DFT results

We ran r2SCAN+D3(BJ) on S at the As position (S_As) (site 1 of 2) in Ga₃NPAs in Cm, no. 8 (1 of 6 replaced) and found that its substitution energy E_sub is -0.34 eV. When Sb at the Zn position (Sb_Zn) (next to 2 S and 2 Se) in Cd₂Zn₃S₂Se₃ in Imm2, no. 44 (1 of 9 replaced) is calculated with BLYP (remark: doubtful: it includes the strain energy of another functional's geometry), the substitution energy E_sub is 3.07 eV. We ran r2SCAN+rVV10 on Zn at the In position (Zn_In) in CdIn₂Se₄ in I4₁/amd, no. 141 (1 of 8 replaced) and found that its substitution energy E_sub is 1.42 eV. When Ni at the Cu position (Ni_Cu) in Ba₂Cu₂SSe₂ in C2/m, no. 12 (1 of 8 replaced) is calculated with r2SCAN+rVV10 (remark: doubtful: it includes the strain energy of another functional's geometry), the substitution energy E_sub is 0.56 eV.